formula; symmetry; theory; bulk modulus [GPa]
MoTaSiC3; P3m1, #156; PET-OMat-S (machine-learned potential); 199
CsY2TlTe4; P-6m2; MACE-MPA-0 (machine-learned potential); 27
InGaTe2S; Cm; rVV10; 30
Sr5S4Se; C2/m; PBEsol; 51